First-principles data

compound, space group, functional, ΔH_f [eV/atom]
SrCa₂Hg, No. 63, r2SCAN, -0.33
Cs₄PtH₄, No. 129, r2SCAN+rVV10, -0.35